Q: What does PET-MAD-S 1.6 (machine-learned potential) give for Ag2B (P42/mnm)?
A: The Voigt–Reuss–Hill shear modulus is 11.37 GPa and the isotropic Young's modulus in the Voigt–Reuss–Hill (VRH) scheme is 32.43 GPa.

Task: estimate the rev-vdW-DF2 result for hexagonal InBN2 (P-6m2).
Answer: mean atomic volume 14.5 Å^3/atom